the gas-phase reaction MoH2Cp2 + HOSiH2OSiH2OH → MoH(OSiH2OSiH2OH)Cp2 + H2 (second reactant: a molecular model of a pair of neighbouring silanols; surface modeled: silica) was studied in transition-state theory with Eckart tunneling on ωB97M-V//ωB97X-D3(BJ) (remark: not checked against measurements; a proton relay through the neighboring OH wasn't searched, and can be far lower), where its log10 of the high-pressure-limit rate constant (cm³ molecule⁻¹ s⁻¹) at 100 °C equals -36.6, its log10 of the high-pressure-limit rate constant (cm³ molecule⁻¹ s⁻¹) at 200 °C equals -32.2, its log10 of the high-pressure-limit rate constant (cm³ molecule⁻¹ s⁻¹) at 300 °C equals -29.4 and its log10 of the high-pressure-limit rate constant (cm³ molecule⁻¹ s⁻¹) at 400 °C equals -27.3.
the gas-phase insertion reaction of SiH2 with SiCl(CH3)3 giving CH3Si(CH3)2SiH2Cl was studied in transition-state theory with Eckart tunneling on CCSD(T)//ωB97X-D3(BJ) (remark: the same calculation in ωB97M-V missed its lab check on rates; overstated, as the saddle lies below the reactants; may be far slower at low pressure), where its log10 of the high-pressure-limit rate constant (cm³ molecule⁻¹ s⁻¹) at 100 °C equals -14.8, its log10 of the high-pressure-limit rate constant (cm³ molecule⁻¹ s⁻¹) at 200 °C equals -14.7, its log10 of the high-pressure-limit rate constant (cm³ molecule⁻¹ s⁻¹) at 300 °C equals -14.5 and its log10 of the high-pressure-limit rate constant (cm³ molecule⁻¹ s⁻¹) at 400 °C equals -14.4.
Within transition-state theory with Eckart tunneling on r2SCAN-D4//ωB97X-D3(BJ), the gas-phase oxidative addition RhCl(PF3)2 + N2H4 → Rh(NH2)2Cl(PF3)2 (remark: the same calculation in ωB97M-V missed its lab check on rates; spin-contaminated; needs a change of spin, so may be far slower; may be far slower at low pressure; the pair may be trapped as a complex) is found to have a log10 of the HPL rate coefficient (cm³ molecule⁻¹ s⁻¹) on the singlet PES at 100 °C of -16.5, a log10 of the HPL rate coefficient (cm³ molecule⁻¹ s⁻¹) on the singlet PES at 200 °C of -16.1, a log10 of the HPL rate coefficient (cm³ molecule⁻¹ s⁻¹) on the singlet PES at 300 °C of -15.8 and a log10 of the HPL rate coefficient (cm³ molecule⁻¹ s⁻¹) on the singlet PES at 400 °C of -15.6.
Within transition-state theory with Eckart tunneling on PW6B95-D3(BJ)//ωB97X-D3(BJ), the gas-phase protolysis BBr3 + N2H4 → BBr2NHNH2 + HBr (remark: the same calculation in ωB97M-V missed its lab check on rates; overstated, as the saddle lies below the reactants) is found to have a log10 of the high-pressure-limit rate constant (cm³ molecule⁻¹ s⁻¹) at 100 °C of -12.6, a log10 of the high-pressure-limit rate constant (cm³ molecule⁻¹ s⁻¹) at 200 °C of -12.9, a log10 of the high-pressure-limit rate constant (cm³ molecule⁻¹ s⁻¹) at 300 °C of -13.1 and a log10 of the high-pressure-limit rate constant (cm³ molecule⁻¹ s⁻¹) at 400 °C of -13.2.
Within transition-state theory with Eckart tunneling on r2SCAN-D4//ωB97X-D3(BJ), the gas-phase ligand exchange Ir(acac)(CO)2 + Al(CH3)2Cl → IrCl(CO)2 + Al(acac)(CH3)2 (acac: acetylacetonate) (remark: not checked against measurements; overstated, as the saddle lies below the reactants) is found to have a log10 of the high-pressure-limit rate constant (cm³ molecule⁻¹ s⁻¹) at 100 °C of -10.2, a log10 of the high-pressure-limit rate constant (cm³ molecule⁻¹ s⁻¹) at 200 °C of -11.3, a log10 of the high-pressure-limit rate constant (cm³ molecule⁻¹ s⁻¹) at 300 °C of -12.0 and a log10 of the high-pressure-limit rate constant (cm³ molecule⁻¹ s⁻¹) at 400 °C of -12.5.
Within transition-state theory with Eckart tunneling on r2SCAN-D4//ωB97X-D3(BJ), the gas-phase oxidative addition of CH4 to Ru(CO)3 to form RuH(CH3)(CO)3 (remark: the same calculation in ωB97M-V missed its lab check on rates; part of the path wasn't followed, so the barrier may be higher; overstated, as the saddle lies below the reactants; may be far slower at low pressure) is found to have a log10 of the high-pressure-limit rate constant (cm³ molecule⁻¹ s⁻¹) at 100 °C of -12.5, a log10 of the high-pressure-limit rate constant (cm³ molecule⁻¹ s⁻¹) at 200 °C of -12.6, a log10 of the high-pressure-limit rate constant (cm³ molecule⁻¹ s⁻¹) at 300 °C of -12.7 and a log10 of the high-pressure-limit rate constant (cm³ molecule⁻¹ s⁻¹) at 400 °C of -12.7.
the gas-phase protolysis Ir(Me-amd)(CO)2 + N2H4 → Ir(NH2NH)(CO)2 + HMe-amd (HMe-amd: N,N'-dimethylacetamidine, Me-amd: N,N'-dimethylacetamidinate) was studied in transition-state theory with Eckart tunneling on r2SCAN-D4//ωB97X-D3(BJ) (remark: the same calculation in ωB97M-V missed its lab check on rates; overstated, as the saddle lies below the reactants), where its log10 of the high-pressure-limit rate constant (cm³ molecule⁻¹ s⁻¹) at 100 °C equals -16.0, its log10 of the high-pressure-limit rate constant (cm³ molecule⁻¹ s⁻¹) at 200 °C equals -14.3, its log10 of the high-pressure-limit rate constant (cm³ molecule⁻¹ s⁻¹) at 300 °C equals -13.3 and its log10 of the high-pressure-limit rate constant (cm³ molecule⁻¹ s⁻¹) at 400 °C equals -13.1.
the gas-phase reaction HfI4 + Si(OH)2(OSiH3)2 → Hf(OSi(OH)(OSiH3)2)I3 + HI (second reactant: a molecular model of a geminal silanol; surface modeled: silica) was studied in transition-state theory with Eckart tunneling on ωB97M-V//ωB97X-D3(BJ) (remark: not checked against measurements; another of the model's groups binds in the highest saddle, which may lie too low; overstated, as the saddle lies below the reactants), where its log10 of the high-pressure-limit rate constant (cm³ molecule⁻¹ s⁻¹) at 100 °C equals -14.4, its log10 of the high-pressure-limit rate constant (cm³ molecule⁻¹ s⁻¹) at 200 °C equals -15.0, its log10 of the high-pressure-limit rate constant (cm³ molecule⁻¹ s⁻¹) at 300 °C equals -15.3 and its log10 of the high-pressure-limit rate constant (cm³ molecule⁻¹ s⁻¹) at 400 °C equals -15.5.
the gas-phase reaction CH3CH2OH + cyclo[NHSiH2NHSiH2] → CH3CH2OSiH2NHSiH2NH2 (second reactant: a molecular model of a silazane ring of two Si; surface modeled: silicon nitride) was studied in transition-state theory with Eckart tunneling on PBE0-D3(BJ)//ωB97X-D3(BJ) (remark: not checked against measurements; a structure keeps a stray imaginary mode), where its log10 of the high-pressure-limit rate constant (cm³ molecule⁻¹ s⁻¹) at 100 °C equals -18.9, its log10 of the high-pressure-limit rate constant (cm³ molecule⁻¹ s⁻¹) at 200 °C equals -18.2, its log10 of the high-pressure-limit rate constant (cm³ molecule⁻¹ s⁻¹) at 300 °C equals -17.6 and its log10 of the high-pressure-limit rate constant (cm³ molecule⁻¹ s⁻¹) at 400 °C equals -17.2.
the gas-phase oxidative addition IrCl(CO)2 + H2O → IrH(OH)Cl(CO)2 was studied in transition-state theory with Eckart tunneling on PW6B95-D3(BJ)//ωB97X-D3(BJ) (remark: the same calculation in ωB97M-V missed its lab check on rates; may be far slower at low pressure), where its log10 of the high-pressure-limit rate constant (cm³ molecule⁻¹ s⁻¹) at 100 °C equals -19.6, its log10 of the high-pressure-limit rate constant (cm³ molecule⁻¹ s⁻¹) at 200 °C equals -18.4, its log10 of the high-pressure-limit rate constant (cm³ molecule⁻¹ s⁻¹) at 300 °C equals -17.6 and its log10 of the high-pressure-limit rate constant (cm³ molecule⁻¹ s⁻¹) at 400 °C equals -17.0.
the reaction of SiHCl3 with HCOOH to form SiHCl2OCHO and HCl in the gas phase was studied in transition-state theory with Eckart tunneling on PW6B95-D3(BJ)//ωB97X-D3(BJ) (remark: the same calculation in ωB97M-V missed its lab check on rates), where its log10 of the high-pressure-limit rate constant (cm³ molecule⁻¹ s⁻¹) at 100 °C equals -24.4, its log10 of the high-pressure-limit rate constant (cm³ molecule⁻¹ s⁻¹) at 200 °C equals -22.4, its log10 of the high-pressure-limit rate constant (cm³ molecule⁻¹ s⁻¹) at 300 °C equals -21.0 and its log10 of the high-pressure-limit rate constant (cm³ molecule⁻¹ s⁻¹) at 400 °C equals -20.1.
Within transition-state theory with Eckart tunneling on PBE0-D3(BJ)//ωB97X-D3(BJ), the gas-phase silylation RhCl(CO)2 + SiH2Cl2 → Rh(SiHCl2)(CO)2 + HCl (remark: not checked against measurements; a lower saddle may exist) is found to have a log10 of the high-pressure-limit rate constant (cm³ molecule⁻¹ s⁻¹) at 100 °C of -14.0, a log10 of the high-pressure-limit rate constant (cm³ molecule⁻¹ s⁻¹) at 200 °C of -14.1, a log10 of the high-pressure-limit rate constant (cm³ molecule⁻¹ s⁻¹) at 300 °C of -14.2 and a log10 of the high-pressure-limit rate constant (cm³ molecule⁻¹ s⁻¹) at 400 °C of -14.2.
Within transition-state theory with Eckart tunneling on r2SCAN-D4//ωB97X-D3(BJ), the gas-phase reaction Hf(CH3O)(MeCp)2(CH3) + C6H5OH → Hf(OC6H5)(CH3O)(MeCp)2 + CH4 (second reactant: a molecular model of a phenolic hydroxyl; surface modeled: an oxidised carbon mask, or a resist) (remark: not checked against measurements) is found to have a log10 of the high-pressure-limit rate constant (cm³ molecule⁻¹ s⁻¹) at 100 °C of -19.3, a log10 of the high-pressure-limit rate constant (cm³ molecule⁻¹ s⁻¹) at 200 °C of -18.8, a log10 of the high-pressure-limit rate constant (cm³ molecule⁻¹ s⁻¹) at 300 °C of -18.4 and a log10 of the high-pressure-limit rate constant (cm³ molecule⁻¹ s⁻¹) at 400 °C of -18.1.
Within transition-state theory with Eckart tunneling on PW6B95-D3(BJ)//ωB97X-D3(BJ), the gas-phase silylation WH2Cp2 + SiH2Cl2 → WH(SiHCl2)Cp2 + H2 (remark: not checked against measurements) is found to have a log10 of the high-pressure-limit rate constant (cm³ molecule⁻¹ s⁻¹) at 100 °C of -32.5, a log10 of the high-pressure-limit rate constant (cm³ molecule⁻¹ s⁻¹) at 200 °C of -29.0, a log10 of the high-pressure-limit rate constant (cm³ molecule⁻¹ s⁻¹) at 300 °C of -26.6 and a log10 of the high-pressure-limit rate constant (cm³ molecule⁻¹ s⁻¹) at 400 °C of -24.8.
Within transition-state theory with Eckart tunneling on PW6B95-D3(BJ)//ωB97X-D3(BJ) (ωB97X-V for some structures), the gas-phase reaction MoO2Br2 + SiH(NH2)3 → MoH(O)(OSi(NH2)3)Br2 (second reactant: a molecular model of a hydride on nitride; surface modeled: silicon nitride) (remark: not checked against measurements; another of the model's groups binds in the highest saddle, which may lie too low) is found to have a log10 of the high-pressure-limit rate constant (cm³ molecule⁻¹ s⁻¹) at 100 °C of -17.8, a log10 of the high-pressure-limit rate constant (cm³ molecule⁻¹ s⁻¹) at 200 °C of -17.5, a log10 of the high-pressure-limit rate constant (cm³ molecule⁻¹ s⁻¹) at 300 °C of -17.3 and a log10 of the high-pressure-limit rate constant (cm³ molecule⁻¹ s⁻¹) at 400 °C of -17.2.
the gas-phase oxidative addition of HI to RhH(CO)3 to form RhH2I(CO)3 was studied in transition-state theory with Eckart tunneling on CCSD(T)//ωB97X-D3(BJ) (remark: the same calculation in ωB97M-V missed its lab check on rates; part of the path wasn't followed, so the barrier may be higher; overstated, as the saddle lies below the reactants; may be far slower at low pressure; its basis overbinds saddles with such heavy atoms, so the barrier is probably too low), where its log10 of the high-pressure-limit rate constant (cm³ molecule⁻¹ s⁻¹) at 100 °C equals -10.7, its log10 of the high-pressure-limit rate constant (cm³ molecule⁻¹ s⁻¹) at 200 °C equals -11.2, its log10 of the high-pressure-limit rate constant (cm³ molecule⁻¹ s⁻¹) at 300 °C equals -11.5 and its log10 of the high-pressure-limit rate constant (cm³ molecule⁻¹ s⁻¹) at 400 °C equals -11.7.